Computed values

r2SCAN+rVV10 predicts that monoclinic La6TeSe3S2 (space group C2/m) has a band centre from the Fermi level (filled shells, Te 5p) of -4.00 eV, an electrons per atom (filled shells, Se 4p) of 4.5, a band centre from the Fermi level (filled shells, Se 4p) of -4.36 eV, an electrons per atom (filled shells, S 3p) of 4.5 and a band centre from the Fermi level (filled shells, S 3p) of -4.71 eV.
r²SCAN gives monoclinic Ag2Mn2TaS6 (space group C2/m) a band centre from the Fermi level (filled shells, S 3p) of -3.56 eV.
r²SCAN predicts that monoclinic La3Cd2As6 (space group C2/m) has a band centre from the Fermi level (filled shells, As 4s) of -10.52 eV, an electrons per atom (filled shells, As 4p) of 3.7 and a band centre from the Fermi level (filled shells, As 4p) of -2.50 eV.
r²SCAN gives AgPaS3 (space group Pmc21) a band centre from the Fermi level (filled shells, S 3p) of -3.25 eV.
r2SCAN+rVV10 gives orthorhombic V4SiTe4 (space group Pbam) a band centre from the Fermi level (filled shells, Te 5p) of -2.99 eV.
r2SCAN+rVV10 predicts that BaCuAmSe3 (space group Cmcm) has a band centre from the Fermi level (filled shells, Am 5f) of -0.73 eV, an electrons per atom (filled shells, Se 4p) of 4.8 and a band centre from the Fermi level (filled shells, Se 4p) of -2.78 eV.
r2SCAN+rVV10 gives tetragonal ZnAu2SiTe4 (space group I-42m) a band centre from the Fermi level (filled shells, Te 5s) of -12.19 eV, an electrons per atom (filled shells, Te 5p) of 4.5 and a band centre from the Fermi level (filled shells, Te 5p) of -3.73 eV.
r2SCAN+rVV10 gives monoclinic Hg3PaCl6 (space group C2/m) a band centre from the Fermi level (filled shells, Cl 3p) of -3.60 eV.
r²SCAN predicts that rhombohedral NiTa8C4S8 (space group R-3m) has a band centre from the Fermi level (filled shells, S 3p) of -4.16 eV.
r²SCAN predicts that hexagonal Hf4InGeC2 (space group P-6m2) has a band centre from the Fermi level (filled shells, Ge 4s) of -8.80 eV, an electrons per atom (filled shells, Ge 4p) of 2.8, a band centre from the Fermi level (filled shells, Ge 4p) of -3.00 eV, an electrons per atom (filled shells, C 2p) of 3.3 and a band centre from the Fermi level (filled shells, C 2p) of -3.76 eV.
r²SCAN predicts that rhombohedral AgInSe2 (space group R-3m) has a band centre from the Fermi level (filled shells, Se 4p) of -2.72 eV.
r2SCAN+rVV10 gives monoclinic Sn3AsTeSe (space group P21/m) a band centre from the Fermi level (filled shells, As 4p) of -3.22 eV, an electrons per atom (filled shells, Te 5s) of 1.8, a band centre from the Fermi level (filled shells, Te 5s) of -11.36 eV, an electrons per atom (filled shells, Te 5p) of 4.3, a band centre from the Fermi level (filled shells, Te 5p) of -2.88 eV and an electrons per atom (filled shells, Se 4p) of 4.5.